Calculated properties

We ran DFT-LDA on Na2BiInTe4 [P2/m, monoclinic] (remark: doubtful: it includes the strain energy of another functional's geometry) and found that its formation enthalpy is -0.50 eV/atom.

We ran r2SCAN meta-GGA on MgZn3O4 [R3m, rhombohedral] and found that its volume per atom is 11.8 Å³ per atom.

We ran DFT (PBEsol) on InAl4P4As [R3m, rhombohedral] (uniaxial strain ε = -1% along [1-100]) and found that its lowest optical phonon frequency at Γ (imaginary shown as negative) is 47.39 cm⁻¹, its mean clamped-ion dielectric constant is 8.969 and its static refractive index n(0) averaged over directions is 2.995.

We ran HSE06 hybrid DFT on TaNbPt2 [C2/m, monoclinic] (biaxial ε_∥ = +2.4%, (001) plane) (remark: without LO-TO splitting) and found that its ω_max(Γ) is 217 cm⁻¹.

When PdCu4Sb [F-43m, cubic] is calculated with OFR2, the volume per atom is 13.6 Å³ per atom.

We ran HSE06 hybrid DFT on RhGe2 [I4/mcm, tetragonal] and found that its volume per atom is 15.5 Å³ per atom.

When LuWN3 [Ama2, orthorhombic] is calculated with r2SCAN meta-GGA, the density is 9.385 g cm⁻³, the mean nearest-neighbour distance is 1.931 angstrom, the cell length a is 3.685 angstrom, the unit cell dimension b is 14.54 angstrom, the c-axis length is 5.295 angstrom and the average distance from the Lu site to its 6 nearest neighbors is 2.358 angstrom.

We ran DFT-LDA on In2PSb [P3m1, trigonal] and found that its formation enthalpy is -0.10 eV/atom.

When Co2Pt2IrAl [P4mm, tetragonal] is calculated with MACE-MPA-0 (machine-learned potential), the lowest optical phonon frequency at Γ (imaginary shown as negative) is 69.89 cm⁻¹.

When HfPtO4 [I41md] is calculated with MS-B86bl, the formation enthalpy is -1.83 eV/atom.

We ran HSE06 hybrid DFT on chalcopyrite CuAlS2 (P = 8 GPa) and found that its calculated bandgap energy is 3.00 eV. When CuAlS2 (chalcopyrite, I-42d) at ambient pressure is measured, the band gap is 3.5 eV (298 K).

When Mg3HgTe4 [P-43m] (at 8 GPa) is calculated with HSE06 hybrid DFT, the cell length a is 6.165 angstrom, the density is 5.554 g cm⁻³, the mean nearest-neighbour distance is 2.661 angstrom, the shortest bond length from Mg to its first coordination sphere is 2.652 angstrom, the largest Mg–ligand distance in the first coordination shell is 2.652 angstrom and the volume strain ε_V is -14.17 %.

When CsKAuBi [Ama2, orthorhombic] is calculated with PET-OMAD-S (machine-learned potential), the formation enthalpy is -0.39 eV/atom.

We ran MACE-MPA-0 (machine-learned potential) on Pd3Al [Pm-3m] (on the lattice of Pd3In) and found that its lowest optical phonon frequency at Γ (imaginary shown as negative) is 73.91 cm⁻¹.

We ran PET-OMat-S+D3(BJ) (machine-learned potential) on Ba3PtO4 [I4/mmm, tetragonal] (biaxial ε_∥ = -0.5%, (001) plane) and found that its strain energy E_s is 0.858 meV per atom and its avg. in-plane stress (+ = tension) is -1.511 GPa.

We ran PBEsol+SOC on Si3GeSn2 [P3m1, trigonal] (-2.25% biaxial strain in (0001), no Poisson relaxation) and found that its mean density of states in a window of roughly ±0.2 eV centred on E_F is 0.051 states/eV per atom.